Computed values

1. GaO3Sc (#194): r²SCAN theoretical direct band gap 3.628 eV
2. Sc2AlN3 (I4/mmm), +1% uniaxial strain along [110]: r2SCAN0 theoretical direct band gap 2.539 eV